Al6NiCo3Ti2 (space group I4mm, tetragonal) by r²SCAN => ΔEf -0.52 eV per atom
GaZnSrGe2 (space group I-4m2, tetragonal) by HSE06 => ΔEf -0.31 eV per atom
HfNb2RuN4 (space group P3m1) by PET-OMat-S (machine-learned potential) => ΔEf -0.71 eV per atom
TaMoCN (space group P31m, trigonal) by SOGGA (remark: doubtful: it includes the strain energy of another functional's geometry) => ΔEf -0.60 eV per atom
Cd3TeS2 (space group C2) by GGA-PBEsol => ΔEf -0.44 eV per atom
RhCu2Al2 (space group Cm) by r²SCAN => ΔEf -0.48 eV per atom
La3Te2S (space group P-3m1, trigonal) by GGA-PBEsol => ΔEf -1.80 eV per atom
NbAu3SeTe3 (space group R3m, rhombohedral) by r2SCAN+D3(BJ) => ΔEf -0.27 eV per atom